With DFT-r2SCAN, we obtain for Ru [P63/mmc] (in uniaxial strain normal to (11-20), lateral lattice held) a length of the most stretched Ru–Ru bond at 0% tensile strain of 2.704 Å, a length of the most stretched Ru–Ru bond at 1.2% tensile strain of 2.737 Å, a length of the most stretched Ru–Ru bond at 3% tensile strain of 2.785 Å, a length of the most stretched Ru–Ru bond at 6% tensile strain of 2.866 Å and a length of the most stretched Ru–Ru bond at 9% tensile strain of 2.948 Å.
Calculations on the reaction MoBr4* → MoBr3* + Br* on Si-terminated tetragonal MoSi2(112) with harmonic transition-state theory on RPBE//rev-vdW-DF2 (remark: it probably has a faster way to split) yield a log₁₀ of the forward rate constant k$_{f}$ (s⁻¹) at 200 °C of 13.0, a log₁₀ of the forward rate constant k$_{f}$ (s⁻¹) at 300 °C of 12.9, a log₁₀ of the forward rate constant k$_{f}$ (s⁻¹) at 400 °C of 12.8, a log10 of the backward rate constant in site⁻¹ s⁻¹ at 300 °C and unit coverages of -6.4 and a reactive sticking coefficient at 300 °C (log10) of 0.0.
With r2SCAN+rVV10//rev-vdW-DF2, we obtain for SiH3Br adsorbed on Mo(110) (remark: the same calculation in rev-vdW-DF2 missed its lab check on binding energies; some starts fell apart, so it may be short-lived) an adsorption free energy in the harmonic approximation at 200 °C and 10 Pa of -1.70 eV, an adsorption free energy in the harmonic approximation at 300 °C and 10 Pa of -1.44 eV and an adsorption free energy in the harmonic approximation at 400 °C and 10 Pa of -1.19 eV.
Calculations on [Ga(C$_{2}$H$_{4}$N$_{4}$)(OH)(H$_{2}$O)$_{4}$]²⁺(aq) (octahedral, singlet, ligand bound by 1 ring N, protonated at ring N; ligand, in any protonation state: 3-amino-1,2,4-triazole) with ωB97M-V/SMD//B3LYP-D4 with 12 explicit outer waters yield a net IAO charge on the outer-sphere waters of 0.58 e.
Calculations on NiSc [Pm$\bar{3}$m] with r2SCAN + Boltzmann transport with electron-phonon scattering (remark: this method missed its lab check) yield a phonon contribution to the electrical resistivity at 295 K of 8.27 μΩ-cm and a phonon-limited electron mean free path at 295 K, calculated as ρλ divided by the phonon-limited resistivity of 8.68 nm.
With HSE06 on r2SCAN geometries, we obtain for an O atom (bonded to 2 Ga and 2 Zn; 3.10 Å from the defect) at an O vacancy holding two H (charge +2; as one H on metal and a hydroxyl; the missing O was bonded to 2 Ga and 1 Zn; nearest metals Ga at 1.8 Å, Ga at 1.9 Å, Zn at 2.1 Å, Ga at 2.5 Å and Ga at 3.7 Å) in amorphous multicomponent oxide with In, Ga and Zn cations in a mole ratio of 2:1:1 (remark: such values missed their lab check; a learned potential made the glass) an oxygen-17 quadrupolar coupling C_Q of -3.35 MHz.
Calculations on the aqueous oxidation of the Ge-Ge bond of GeH2(GeH3)-GeH3 (a cluster model of germanium) by H2O2 with H3O⁺ (3 further explicit waters, etchant at 1 mol/L, its parts already together, one-step oxidation) with r2SCAN-D4/SMD//B3LYP-D4 (remark: this method missed its lab check) yield a relative Gibbs energy of the pre-reactive complex (25 °C, separated reactants as zero) of 20.5 kJ mol⁻¹, a Gibbs energy of the transition state relative to the separated reactants (2 Ge-O bonds form, Ge-Ge breaks, O-O breaks and H transfer, 25 °C) of 91.7 kJ/mol and a Gibbs energy ΔG of the post-reactive complex relative to the reactants at infinite separation (25 °C) of -340.6 kJ mol⁻¹.
Calculations on a Cl atom (bonded to Si; one of 2 alike) of intact adsorbed SiH2Cl2 on bare C54-TiSi2(001) (coverage 0.64 per nm²) with r2SCAN ΔSCF on r2SCAN+rVV10 geometries (remark: its lab check passed, but had no case like this; the thin slab distorts; the surface is metastable, as it has a lower form; at best metastable, as a reacted form is lower) yield an E$_{B}$(Cl 2p3/2) (E$_{F}$ = 0, calibrated to one experimental line) of 198.81 eV.
Calculations on surface-bound SiClI on silicon-terminated Mo$_{3}$Si(110) with r2SCAN+rVV10//rev-vdW-DF2 (remark: the same calculation in rev-vdW-DF2 missed its lab check) yield a formation energy ΔE$_{f}$ with respect to gaseous HCl, SiH$_{4}$, HI and H$_{2}$ of -2.80 eV.
With r2SCAN+rVV10//rev-vdW-DF2, we obtain for surface-bound HN(CH$_{3}$)$_{2}$ on aluminum-terminated RuAl(100) (remark: the same calculation in rev-vdW-DF2 missed its lab check on binding energies) an adsorption free energy in the harmonic approximation at 200 °C and 10 Pa of 0.09 eV, an adsorption free energy in the harmonic approximation at 300 °C and 10 Pa of 0.34 eV and an adsorption free energy in the harmonic approximation at 400 °C and 10 Pa of 0.59 eV.
Calculations on a free-standing (111) film of 4 cation layers cut from polar orthorhombic (Pca21) Hf0.5Zr0.5O2 (polar axis c, Hf and Zr in alternate planes, with 1 × (F⁻ added on the positive face and O replaced by F on the negative face) per 45 Å² cell) with HSE06 on r2SCAN+rVV10 geometries (remark: not checked against measurements; the k-mesh can miss a band edge) yield an ionisation potential at the positive polar surface of 8.12 eV, an ionisation potential at the negatively polarised face of 7.68 eV, a depth of the conduction band minimum below the vacuum level of the positive polar face of 2.66 eV, an electron affinity χ of the negatively poled surface of 2.21 eV and a computed energy gap (counting any surface states) of 5.47 eV.
With r2SCAN+rVV10//rev-vdW-DF2, we obtain for a (201)-oriented AlCu surface [C2/m] (outer planes as cut: Cu2/Cu/AlCu/Al at depths of 0.0/0.1/0.7/0.8 Å, axes: 12.1 × 4.1 × 6.9 Å) (remark: not checked against measurements) a surface energy σ (at mid-range chemical potentials) of 2.28 J m-2.
Calculations on the reaction O-H* + RuCpEt(CO)2 → O-RuEt(CO)2* + CpH (RuCpEt(CO)2 = dicarbonyl(cyclopentadienyl)(ethyl)ruthenium) on OH-terminated amorphous SiO$_{2}$ (4.1 OH nm⁻²) (1.45 nm² cell) with rev-vdW-DF2//r2SCAN+rVV10 (remark: r2SCAN+rVV10 missed its lab check on barriers; one patch of a glass that a learned potential made; the reference surface relaxed to a lower form; the slab has a lower form) yield a saddle-point energy relative to the isolated reactants of 0.43 eV.
Calculations on a Si atom (in C3H9Si; bonded to 3 C, and to Si of the surface) of the adsorbed product of the step Si-H* + SiMe3(NMe2) → Si-SiMe3* + HNMe2 on (2×1)-reconstructed Si$_{0.5}$Ge$_{0.5}$(100) with each dimer atom capped by a single H (coverage 0.82 per nm²) with HSE06 ΔSCF on r2SCAN+rVV10 geometries (remark: its lab check passed, but had no case like this; one random arrangement of the alloy; the product may have lower forms) yield a BE(Si 2p3/2) relative to E$_{vac}$ of the surface prior to adsorption (single-line experimental calibration) of 104.48 eV and a silicon 2p3/2 core-electron binding energy shift (ΔCEBE) from the same level in the substrate of 0.48 eV.
Calculations on a Hf atom (bonded to 7 O at 2.05 to 2.37 Å; 2.9 Å from the defect's centre; 3.1 Å into the amorphous HfO2 from the interface) at an O vacancy (charge +1; spin moment 1 μB; 1.7 Å into the amorphous HfO2 from the interface) in a stack of non-crystalline HfO$_{2}$ layer over a non-crystalline Al$_{2}$O$_{3}$ underlayer with r2SCAN ΔSCF on HSE06 geometries (remark: atoms' shifts narrowly missed their lab check; one small model of the interface; the mean of any spin-split line; includes a wider rearrangement of the stack; the carrier is trapped on other atoms nearby; includes a move of the unpaired electrons, which photoemission may not show; the frozen core made Hf's shifts 21% too large in test molecules) yield a ΔBE(Hf 4f) vs. the interior mean of defect-free amorphous HfO$_{2}$ of 0.22 eV.
Calculations on the antipolar Pbca phase of Hf$_{0.5}$Zr$_{0.5}$O$_{2}$ with 12.5% cation-site V and 6.25% anion-site N substitution (stress-free, one quasi-random Hf14Zr14V4O60N4 cell) with r2SCAN+rVV10 (remark: not checked against measurements) yield a shortest lattice parameter of the pseudocubic cell of 4.969 Å, a median of the three pseudocubic lattice parameters of 5.044 Å and a largest of the three pseudocubic cell lengths of 5.201 Å.
With rev-vdW-DF2, we obtain for the reaction SiH3F* → SiH3* + F* on Si-terminated IrSi(011) (axes b < a < c) (remark: this method missed its lab check; it probably has a faster way to split) an activation energy (E$_{a}$) relative to the adsorbed reactant state of 0.40 eV and an E$_{a}$,app (from the gas-phase reactant) of 0.11 eV.
Calculations on the reaction 1/2 F2(g) → F(surface) on initially bare NiAl(110), after adsorbing 4.3 F per nm² (0.92 nm² cell) with rev-vdW-DF2//r2SCAN+rVV10 (remark: r2SCAN+rVV10 missed its lab check; a rebuilt layer, which a real surface needn't reach) yield an integral reaction energy at this coverage, averaged from zero coverage of -3.94 eV and an incremental reaction energy, averaged from 1.1 per nm² up to this coverage of -4.03 eV.
Calculations on the gas-phase dissociation SnMe3(NC4H8) → SnMe3 + NC4H8 (ligand: pyrrolidino) with r2SCAN-D4//ωB97X-D3(BJ) (remark: not checked against measurements) yield a 0 K bond dissociation energy of 2.38 eV.
Calculations on [Fe(NH$_{2}$OH)$_{2}$(H$_{2}$O)$_{4}$]³⁺ dissolved in water (octahedral, sextet, ligand bound by 2 O on N, protonated at amine N ×2; ligand, in any protonation state: hydroxylamine) with B3LYP-D4/C-PCM with no outer waters yield a shortest bond length from Fe to the ligand's O on N of 1.924 Å, a longest bond length from Fe to the ligand's O on N of 1.940 Å, a min. Fe–water bond length of 2.083 Å and a longest Fe–OH2 bond length of 2.138 Å.
Calculations on the gas-phase reaction Ga(NMe2)2(OH) → Ga(NMe2)(OH) + NMe2 with a collision-limit estimate on PBE0-D3(BJ) (remark: not checked against measurements) yield an upper bound on log10(k∞/s⁻¹) at 200 °C of -11.9, an upper bound on log10(k∞/s⁻¹) at 300 °C of -6.5 and an upper bound on log10(k∞/s⁻¹) at 400 °C of -2.6.
With ωB97M-V/SMD//B3LYP-D4, we obtain for the reaction of SiF$_{2}$(SiH$_{3}$)$_{2}$ with H$_{2}$O$_{2}$ in water to give SiF$_{2}$(SiH$_{3}$)(OSiH$_{3}$) and H$_{2}$O (undissociated molecules at 1 mol/L in pure water, no explicit solvent) (remark: checked against only a few measurements) a ΔG at 25 °C of -549.8 kJ mol⁻¹ and an electronic reaction energy ΔE of -565.6 kJ mol⁻¹.
With HISS, we obtain for interstitial O in amorphous InGaZnO4 (cooled at 3 K/ps) (at a site where it rests at charge 0 as a peroxide ion, with O bonded to Ga at 2.06 Å, In at 2.37 Å, In at 2.44 Å, and O bonded to Ga at 1.86 Å, In at 2.44 Å) (remark: a learned potential made the glass; not checked against measurements, and a related check on crystals missed; a single hole may be bound too weakly; one site in one model; includes a lasting rearrangement of the glass) a (0/−) CTL below the CBM of 0.83 eV and a (0/−) CTL above the VBM of 2.67 eV.
With HSE06//r2SCAN+rVV10, we obtain for the removal of one surface atom as H2O(g) on surface obtained by adsorbing 5.4 HCl per nm² on bare a-Al$_{2}$O$_{3}$ (1.11 nm² cell) (remark: not checked against measurements; a rebuilt layer, which a real surface needn't reach; an upper bound; one patch of a glass that a learned potential made) a lowest-energy removal cost among the sites examined, any ligands taken off the surface of 1.04 eV.
Calculations on F on O's site in amorphous In-Zn oxide (In:Zn = 5:1) (at an O site originally bonded to Zn at 1.97 Å, Zn at 2.01 Å, In at 2.16 Å, In at 2.18 Å, Fermi level at the conduction band minimum, against ½F2 and ½O2) with DFT-r2SCAN (remark: a learned potential made the glass; not checked against measurements; one site in one model; in a larger cell the conduction band may take its electrons) yield a ΔE$_{f}$ (charge -1) of 1.33 eV.
Calculations on surface-bound SiH$_{3}$N(CH$_{3}$)$_{2}$ on silicon-terminated NbSi$_{2}$(10$\bar{1}$2) with RPBE//rev-vdW-DF2 (remark: the same calculation in rev-vdW-DF2 missed its lab check; some starts fell apart, so it may be short-lived) yield an E$_{ads}$ (negative if bound) of -0.55 eV and a formation energy ΔE$_{f}$ with respect to gaseous CH$_{4}$, NH$_{3}$, SiH$_{4}$ and H$_{2}$ of 1.58 eV.
With DFT-r2SCAN, we obtain for amorphous W$_{2}$N with one added Pt atom (relaxed from the largest voids, mean over sites) (remark: a learned potential made the glass) a Bader charge of Pt at rest of -0.92 e, a Bader volume of Pt at its equilibrium site of 19.8 Å^3, a μ(Pt) at the equilibrium site of 0.0 μB and a nearest-neighbor distance of Pt in the relaxed structure of 2.46 Å.
Calculations on the gas-phase dissociative ionization e⁻ + SiH2(NMe2) → SiH(NMe2)⁺ + H + 2 e⁻ with r2SCAN-D4//ωB97X-D3(BJ) (remark: not checked against measurements) yield a thermochemical onset at 0 K of 10.16 eV.
With DFT-HSE06, we obtain for gold on a lattice site in diamond cubic elemental silicon (charge +1, spin 1, about Cs symmetry) (remark: the ground state is unsure) a total net spin on gold atoms of 0.34 electrons and a total net spin on silicon atoms of 1.66 electrons.
Calculations on a vacancy of Al in wurtzite AlN [P63mc] (charge 0, spin 3/2, about C3v symmetry, nucleus: Al with 4 N at 1.89 to 1.91 Å, 5.94 Å from the atom with the most spin) with DD-PBE0 on HSE06 geometries (remark: the isotropic part lacks core polarization) yield an isotropic component of the aluminum-27 hyperfine interaction of 1.02 MHz and a b(²⁷Al) = (A$_{∥}$ − A$_{iso}$)/2 of 0.13 MHz.
Calculations on tin substituting for tellurium in paratellurite (tellurium(IV) oxide) with r2SCAN with HSE06 band edges (remark: a further charge may be stable) yield a highest stable defect charge state of 0.00 e and a lowest stable defect charge state of -2 e.
Calculations on the reaction W(N(CH3)2)2* + H* → W(N(CH3)2)* + HN(CH3)2* on Si-terminated tetragonal WSi2(112) with harmonic transition-state theory on r2SCAN+rVV10//rev-vdW-DF2 (remark: the same calculation in rev-vdW-DF2 missed its lab check on barriers; only an estimate, as no saddle converged) yield a 200 °C forward rate constant per site at unit coverages, log10(k/s⁻¹) of -2.2, a 300 °C forward rate constant per site at unit coverages, log10(k/s⁻¹) of 0.8, a 400 °C forward rate constant per site at unit coverages, log10(k/s⁻¹) of 2.9 and a log10 of the backward rate constant in site⁻¹ s⁻¹ at 300 °C and unit coverages of 3.8.